Simulation summary

Task: estimate the LAK on r2SCAN geometries result for a Zn atom (with a share of the trapped electrons; neighbours O at 1.99, 1.99 and 2.17 Å; nearest metal Ga at 2.43 Å; 4.09 Å from the defect) at interstitial H (charge -1; as a hydroxyl; nearest metals In at 2.5 Å, Ga at 2.6 Å, Ga at 2.7 Å, In at 2.8 Å and Ga at 2.9 Å) in InGaZnO₄ with an amorphous structure (remark: such values missed their lab check; a learned potential made the glass; metals trap two of the electrons, and in HSE06 such forms are almost never as stable as charge +1).
Answer: quadrupole coupling C_Q of ⁶⁷Zn 27.3 MHz and field-gradient asymmetry η 0.65